Simulation summary

bare Rh(111), B atom (bonded to 3 H, and to 3 Rh of the surface) of intact adsorbed BH3, coverage 1.01 per nm² by r2SCAN+rVV10 → bonded B–H distance 1.33 Å, d(B–Rh_surf) 2.09 Å, z − z(top heavy atom of the adsorbate-free surface) 1.4 Å